First-principles data

DFT (r2SCAN) gives GeTe (space group R3m) (polar rhombohedral structure, in tension along [2-1-10], other stresses relaxed) (remark: past the first instability in r2SCAN) a transverse strain (perpendicular to the load and to [01-10], at 20% tensile strain) of 0.4 %, a transverse strain (perpendicular to the load and to [01-10], at 22.5% tensile strain) of 1.6 %, a transverse strain (perpendicular to the load and to [01-10], at 25% tensile strain) of 2.8 % and a transverse strain (perpendicular to the load and to [01-10], at 27.5% tensile strain) of 3.5 %.
DFT (r2SCAN) predicts that cadmium sulphide (space group P63mc) (B4 structure, tensile axis ∥ [2-1-10], uniaxial stress state) has a transverse strain (along [0001], at 1% tensile strain) of -0.2 %, a transverse strain (along [0001], at 2.5% tensile strain) of -0.6 %, a transverse strain (along [0001], at 5% tensile strain) of -1.3 %, a transverse strain (along [0001], at 7.5% tensile strain) of -2.0 %, a transverse strain (along [0001], at 10% tensile strain) of -2.8 % and a transverse strain (along [0001], at 12.5% tensile strain) of -3.7 %.
DFT (r2SCAN) gives an ordered alloy with Re substituting for 1 of 16 W atoms in tungsten (space group Im-3m) (neutral W15Re supercell, space group Pm-3m, uniaxial tension along [100], transverse stresses relaxed) a transverse strain (perpendicular to the load and to [010], at 1% tensile strain) of -0.3 %, a transverse strain (perpendicular to the load and to [010], at 2.5% tensile strain) of -0.7 %, a transverse strain (perpendicular to the load and to [010], at 5% tensile strain) of -1.3 %, a transverse strain (perpendicular to the load and to [010], at 7.5% tensile strain) of -2.0 %, a transverse strain (perpendicular to the load and to [010], at 10% tensile strain) of -2.8 % and a transverse strain (perpendicular to the load and to [010], at 12.5% tensile strain) of -3.6 %.
DFT (r2SCAN) predicts that Mo2C (space group Pbcn) (ζ-Fe2N-type structure, axes a < c < b, in tension along [001], other stresses relaxed) (remark: past the first instability in r2SCAN) has a transverse strain (perpendicular to the load and to [100], at 15% tensile strain) of -3.2 %, a transverse strain (perpendicular to the load and to [100], at 17.5% tensile strain) of -3.8 %, a transverse strain (perpendicular to the load and to [100], at 20% tensile strain) of -4.1 %, a transverse strain (perpendicular to the load and to [100], at 22.5% tensile strain) of -4.5 %, a transverse strain (perpendicular to the load and to [100], at 25% tensile strain) of -4.7 % and a transverse strain (perpendicular to the load and to [100], at 27.5% tensile strain) of -5.0 %.